First-principles data

| formula | space group | system | theory | remark | result |
|---|---|---|---|---|---|
| Br1 Cl3 Sb1 | P1 | - | HSE06+D3(BJ) | doubtful | calculated largest energy gap near the Fermi level 2.344 eV |
| Co2 La6 N1 | C2/m | - | SevenNet-0 (machine-learned potential) | doubtful: it relaxed to a cell whose proportions differ from the given one's by over 8% | atomic volume 28.0 Å³/atom |
| Cd1 Pb2 S1 Se2 | Imm2 | - | LDA | - | calculated bandgap 0.17 eV |
| Al2 Co1 Y1(001) | Cmcm | 10.5 Å slab | WC | doubtful: it includes the strain energy of another functional's geometry | γ_surf 1.79 J m⁻² |